- Ag$_3$La (space group No. 225): PET-OMAD-S (machine-learned potential) elastic constant C$_{11}$ 63.10 GPa, elastic constant C$_{12}$ 65.75 GPa, elastic constant C$_{44}$ -4.62 GPa, maximum phonon frequency at Γ (simulation cell) 130.5 cm-1